Calculated properties

Fe2LaO6Pb (Imm2, no. 44) by r²SCAN+U => computed insulating-spin bandgap 1.43 eV
BaPtSb (P6_3/mmc, no. 194) by r²SCAN+rVV10 => real permittivity ε′ at 633 nm -2.8, imaginary permittivity ε″ at 633 nm 6.9
C2Fe5Mn5Si2 (Cmcm, no. 63) by DFT (r2SCAN) => mean Bader atomic volume of manganese 11.4 Å3, mean Bader atomic volume of iron 10.2 Å3, mean Bader atomic volume of silicon 13.9 Å3, mean Bader atomic volume of carbon 9.2 Å3
Cs5K3Cl8 (R-3m) by r²SCAN+rVV10 => E_f -2.28 eV per atom
MnF4 (I41md) by r²SCAN+U shifted to the HSE06 gap => ordinary refractive index at 589 nm 1.80, refractive index at 589 nm for light polarized along c 1.77
Ag3AuBa3 (C2/m, no. 12) by DFT (r2SCAN) => first-neighbor distance r(Ag–Ag) 2.76 angstrom, first-neighbor distance r(Ag–Au) 2.81 angstrom, first-neighbor distance r(Ba–Au) 3.38 angstrom, first-neighbor distance r(Ba–Ag) 3.41 angstrom
Na4P2S6 (C2/m, no. 12) by DFT (r2SCAN) => elastic modulus c44 13.8 GPa, elastic modulus c55 13.4 GPa, elastic modulus c66 14.1 GPa, elastic modulus c15 -4.9 GPa, elastic modulus c25 6.1 GPa, elastic modulus c35 -1.7 GPa
BiCo2F9 (C2, no. 5) by r²SCAN+U => total magnetic moment per atom 0.00 μ_B/atom
Ag3Mg2Sc2Zn (P-4m2, no. 115) by DFT (r2SCAN) => (ρλ)_max (worst transport axis) 12.9 ×10⁻¹⁶ Ω m²
CaMnSi (P4/nmm, no. 129) by r²SCAN+rVV10 => linear pressure coefficient of Eg -32.8 meV/GPa, computed volume deformation potential of the band gap aV 1.96 eV, computed dE_g^dir/d ln V 1.92 eV, volume scaling exponent of the magnetic moment 0.41, bulk modulus 59.8 GPa
TbErNCl3 (C2/m) by r²SCAN+rVV10 => E_f -2.55 eV per atom
ScSiV (Pnma, no. 62) by DFT (r2SCAN) => E_f -0.67 eV per atom